rev-vdW-DF2 gives Zr2IClBr4 (Cm, monoclinic) (remark: doubtful: it relaxed to a cell whose proportions differ from the given one's by over 8%) a calculated band gap of 0.00 eV. B3LYP gives Sc2InGaO6 (R3, rhombohedral) (ordered, space group R3, 33% unlike pairs) a calculated band gap of 5.00 eV. HSE06+D3(BJ) gives ordered Hf0.75Ti0.25Se2 (R-3m, rhombohedral) (using the Hf3TiS8 cell parameters) a calculated band gap of 0.00 eV. HSE12 gives C11b Cr2Al (-1% axial strain in the [100] direction) a calculated band gap of 0.00 eV. HSE06+D3 predicts that Cd2Al2Se3Te2 (P-3m1, trigonal) (-3% (0001) biaxial strain) has a calculated band gap of 1.62 eV. LAK predicts that C16H10CdN4O2 (P-1, triclinic) has a calculated band gap of 2.77 eV. HSE gives Cu3Bi3Te5Se (Cm) (remark: doubtful: the cells may differ in a second way, such as a distortion that only some of them made, so their differences needn't come from the stated change) a calculated band gap of 0.77 eV. HSE predicts that CdZn4S2Te3 (Cm, monoclinic) has a calculated band gap of 1.87 eV. r²SCAN predicts that CaTlInPbI6 (R3) has a calculated band gap of 2.90 eV. optB86b-vdW gives L12 AuCu3 (Pm-3m) (+1.2% shear strain between [001] and [110]) a calculated band gap of 0.00 eV. When unstrained AuCu3 (Pm-3m) is measured, the band gap is 0 eV (a metal, no gap). TPSS gives TaNb3Co4P4 (Pm, monoclinic) (at a pressure of 9 GPa) a calculated band gap of 0.00 eV. TPSS gives PtCoNi6 (Pmm2, orthorhombic) a calculated band gap of 0.00 eV. r²SCAN predicts that Fr2KI3 (P-3m1, trigonal) (ordered, space group P-3m1, 17% unlike pairs) has a calculated band gap of 4.01 eV. HSE predicts that Mn2NiMoO6 (R3) (at 4 GPa) (remark: doubtful) has a calculated band gap of 0.00 eV. GGA-PBEsol predicts that Ga3B2As5 (Imm2) has a calculated band gap of 0.47 eV. HISS predicts that Ti9O17 (P-1, triclinic) (-2% (010) biaxial strain) has a calculated band gap of 0.00 eV. HSE gives Hf3Co2Ni2Si5 (Pmm2, orthorhombic) (at a pressure of 12 GPa) a calculated band gap of 0.00 eV. r²SCAN gives H4SnNCl3 (R3, rhombohedral) a calculated band gap of 2.71 eV. r2SCAN+rVV10 predicts that In2CuGeO5 (P3m1, trigonal) has a calculated band gap of 0.00 eV. HSE predicts that Si6C5Sn (P3m1, trigonal) (at a pressure of 1.5 GPa) has a calculated band gap of 0.00 eV. HSE06@PBE predicts that SnSi5C6 (R3, rhombohedral) (uniaxial strain ∥ [0001]: -3%, transverse dimensions constant) has a calculated band gap of 3.34 eV. GGA-PBEsol predicts that HoTeH (P-6m2, hexagonal) (remark: not the ground state) has a calculated band gap of 0.00 eV. GW (G0W0 from r2SCAN) predicts that GaAlPAs (Pmm2, orthorhombic) (+2.25% (100) biaxial strain) has a calculated band gap of 1.79 eV. HSE12s+SOC predicts that CaAu5Si2 (Immm, orthorhombic) (-0.5% axial strain in the [010] direction) has a calculated band gap of 0.00 eV.